## Sr$_{2}$ZnCdO$_{2}$Se$_{2}$ (space group Cm, monoclinic)
r2SCAN results
hole mass (harmonic mean over directions): 0.477 m_e